Calculated properties

Q: What does PET-OMAD-S (machine-learned potential) give for Mg₂Sn₂As₃ [R3m]?
A: The elastic constant C44 is 15.42 GPa.

Task: estimate the PET-OMAD-S (machine-learned potential) result for AlIn₂Ga₂P₅ [I-4m2].
Answer: elastic constant C44 47.49 GPa, highest zone-centre vibration of the computed cell 429.0 cm⁻¹ and energy of mixing from In3Ga2P5 and Al3Ga2P5 in the I-4m2 structure 6.009 meV/atom

Task: estimate the PET-OMat-S (machine-learned potential) result for In₄AlP₅ [R3m].
Answer: elastic constant C44 29.51 GPa, Poisson's ratio (Hill average) 0.272, Vickers hardness (empirical estimate) 5.049 GPa, longitudinal speed of sound in a polycrystal 5.030 km/s, transverse speed of sound in a polycrystal 2.816 km/s and elastic Debye temperature 318.1 K

Task: estimate the PET-MAD-S 1.6 (machine-learned potential) result for CsRb₃Au₄ [P4/mmm].
Answer: elastic constant C44 15.13 GPa and Poisson's ratio (Hill average) 0.205

Task: estimate the PET-OMat-S (machine-learned potential) result for In₄AlSb₅ [R3m].
Answer: elastic constant C44 15.90 GPa

Task: estimate the PET-OMat-S (machine-learned potential) result for In₂PAs [R-3m].
Answer: elastic constant C44 37.73 GPa, Poisson's ratio (Hill average) 0.298, longitudinal speed of sound in a polycrystal 3.950 km/s, transverse speed of sound in a polycrystal 2.119 km/s and elastic Debye temperature 249.6 K

Q: What does MACE-MPA-0 (machine-learned potential) give for Mg₁₀CdPb [P-62m]?
A: The elastic constant C44 is 14.90 GPa.

Q: What does PET-OMat-S (machine-learned potential) give for Sn₅Si₂Ge₃ [R3m]?
A: The elastic constant C44 is 24.15 GPa, the highest zone-centre vibration of the computed cell is 347.6 cm⁻¹ and the energy of mixing from SnGe and SnSi in the R3m structure is 2.660 meV/atom.

Task: estimate the SevenNet-l3i5 (machine-learned potential) result for ZrVS₈ [P422].
Answer: elastic constant C44 25.39 GPa and highest zone-centre vibration of the computed cell 312.3 cm⁻¹

Task: estimate the PET-OMAD-S (machine-learned potential) result for Ge₄TeSe₃ [R3m].
Answer: elastic constant C44 34.63 GPa, highest zone-centre vibration of the computed cell 156.4 cm⁻¹, energy of mixing from GeTe and GeSe in the R3m structure 20.55 meV/atom, Poisson's ratio (Hill average) 0.247, longitudinal speed of sound in a polycrystal 3.424 km/s and transverse speed of sound in a polycrystal 1.985 km/s

Task: estimate the GFN1-xTB (tight binding) result for Sn₃Ge₂Si [P3m1].
Answer: elastic constant C44 21.53 GPa

Q: What does PET-OMat-S (machine-learned potential) give for ZrCuInBi [P4/nmm]?
A: The elastic constant C44 is 19.59 GPa, the Poisson's ratio (Hill average) is 0.354, the longitudinal speed of sound in a polycrystal is 3.644 km/s, the transverse speed of sound in a polycrystal is 1.732 km/s and the elastic Debye temperature is 209.3 K.

Q: What does PET-OMAD-S (machine-learned potential) give for CuGa₂SiN₄ [P-6m2]?
A: The elastic constant C44 is 62.92 GPa.

Q: What does SevenNet-0 (machine-learned potential) give for CoNi4Al5 [P4/mmm]?
A: The elastic constant C44 is 73.89 GPa, the Poisson's ratio (Hill average) is 0.380, the longitudinal speed of sound in a polycrystal is 6.239 km/s, the transverse speed of sound in a polycrystal is 2.741 km/s and the elastic Debye temperature is 403.0 K.

Task: estimate the PET-OMat-S (machine-learned potential) result for Ni₂MnFe [P4/mmm].
Answer: elastic constant C44 105.4 GPa, Poisson's ratio (Hill average) 0.247, longitudinal speed of sound in a polycrystal 4.333 km/s, transverse speed of sound in a polycrystal 2.510 km/s and elastic Debye temperature 365.9 K

Task: estimate the PBE result for thallium gallium telluride (TlGaTe₂) [I4/mcm].
Answer: elastic constant C44 11.76 GPa, Poisson's ratio (Hill average) 0.269, longitudinal speed of sound in a polycrystal 2.326 km/s, transverse speed of sound in a polycrystal 1.308 km/s and elastic Debye temperature 136.3 K
Measurements on TlGaTe2 (I4/mcm) find a Debye temperature of 155 K (TlSe type).

Q: What does PET-MAD-S 1.6+D3(BJ) (machine-learned potential) give for BiSbSeTe₂ [R3m]?
A: The elastic constant C44 is 21.67 GPa and the Poisson's ratio (Hill average) is 0.251.

Q: What does MACE-MPA-0 (machine-learned potential) give for Na₂TaNbO₆ [R3]?
A: The elastic constant C44 is 47.40 GPa, the highest zone-centre vibration of the computed cell is 906.0 cm⁻¹, the Poisson's ratio (Hill average) is 0.278, the longitudinal speed of sound in a polycrystal is 5.805 km/s, the transverse speed of sound in a polycrystal is 3.218 km/s and the elastic Debye temperature is 461.1 K.

Q: What does PBEsol give for InGa₄As₄Sb [R3m]?
A: The elastic constant C44 is 31.01 GPa, the Poisson's ratio (Hill average) is 0.267, the Vickers hardness (empirical estimate) is 5.096 GPa, the longitudinal speed of sound in a polycrystal is 4.424 km/s, the transverse speed of sound in a polycrystal is 2.495 km/s and the elastic Debye temperature is 282.7 K.

Task: estimate the SevenNet-0 (machine-learned potential) result for Cu₂InAlO₄ [P-6m2].
Answer: elastic constant C44 15.96 GPa

Q: What does PBEsol give for Y₄SbAsS₃ [P-6m2] (remark: doubtful: differences from other cells or methods may come from unequal k-meshes, smearings or other settings)?
A: The elastic constant C44 is 37.35 GPa, the Poisson's ratio (Hill average) is 0.288, the longitudinal speed of sound in a polycrystal is 4.841 km/s, the transverse speed of sound in a polycrystal is 2.644 km/s and the elastic Debye temperature is 299.2 K.

Q: What does PET-OMat-S (machine-learned potential) give for Fe₃Co₂Ni [P4/mmm]?
A: The elastic constant C44 is 105.4 GPa.

Q: What does SevenNet-l3i5 (machine-learned potential) give for Zr₃CuPd₃Si₂ [P-62m]?
A: The elastic constant C44 is 59.42 GPa, the highest zone-centre vibration of the computed cell is 322.7 cm⁻¹ and the energy of mixing from Zr3Cu4Si2 and Zr3Pd4Si2 in the P31m structure is -50.42 meV/atom.

Q: What does MACE-MPA-0 (machine-learned potential) give for Ni₂Al₅ [R-3m]?
A: The elastic constant C44 is 43.71 GPa.

Task: estimate the Stillinger-Weber (force field) result for CdZn₄Se₃Te₂ [R3m].
Answer: elastic constant C44 22.07 GPa

Task: estimate the SevenNet-0 (machine-learned potential) result for Hf₆O [P-31c].
Answer: elastic constant C44 24.90 GPa and Poisson's ratio (Hill average) 0.390

Task: estimate the PET-OMat-S (machine-learned potential) result for TaV₂C₃ [P-62c].
Answer: elastic constant C44 110.6 GPa, highest zone-centre vibration of the computed cell 730.3 cm⁻¹, Poisson's ratio (Hill average) 0.283, longitudinal speed of sound in a polycrystal 7.491 km/s, transverse speed of sound in a polycrystal 4.124 km/s and elastic Debye temperature 634.1 K

Task: estimate the MACE-MPA-0 (machine-learned potential) result for MgZnSe₂ [P3m1].
Answer: elastic constant C44 17.01 GPa

Task: estimate the PET-OMAD-S (machine-learned potential) result for Hg₅Se₂Te₃ [R3m].
Answer: elastic constant C44 10.26 GPa

Q: What does SevenNet-l3i5 (machine-learned potential) give for WMoN₂ [P3m1]?
A: The elastic constant C44 is 25.70 GPa and the Poisson's ratio (Hill average) is 0.406.

Q: What does PET-OMAD-S+D3(BJ) (machine-learned potential) give for Zr₂TiS₃Se₃ [R3]?
A: The elastic constant C44 is 23.67 GPa.

Task: estimate the SevenNet-l3i5 (machine-learned potential) result for RhCo [P-6m2].
Answer: elastic constant C44 67.82 GPa, Poisson's ratio (Hill average) 0.323, longitudinal speed of sound in a polycrystal 5.140 km/s, transverse speed of sound in a polycrystal 2.627 km/s and elastic Debye temperature 377.0 K